Calculated properties

1. CdSnBi<sub>2</sub> [I-42d]: PBEsol E<sub>form</sub> 0.11 eV atom⁻¹
2. In<sub>5</sub>P<sub>4</sub>Sb [I-4]: PET-OMat-S (machine-learned potential) E<sub>form</sub> -0.19 eV atom⁻¹
3. Ni<sub>6</sub>AlAs [P4/mmm]: N12 E<sub>form</sub> -0.43 eV atom⁻¹
4. IrBiP [P2<sub>1</sub>/c]: WC (remark: doubtful: it includes the strain energy of another functional's geometry) E<sub>form</sub> -0.42 eV atom⁻¹